First-principles data

Q: What does r2SCAN meta-GGA give for a Sn substitutional on Si in β-silicon nitride (charge 0, atom: Si with 4 N at 1.69 to 1.74 Å, 3.1 Å from the defect)?
A: The ground-state Bader charge of Si is 3.09 e and the Δq_Bader(Si) relative to the pristine bulk is 0.01 e.